{"formula": "CaMgS2", "sg": "R-3m, no. 166", "xc": "HSE06 hybrid DFT", "theoretical minimum direct band gap [eV]": 4.68, "density [g/cc]": 2.63, "signed distance to the hull of all other phases (positive above) [meV per atom]": 30}
{"formula": "Na2Er2B2TeO10", "sg": "P21/c", "xc": "HSE06 hybrid DFT", "remark": "4f levels left out", "theoretical minimum direct band gap [eV]": 5.10}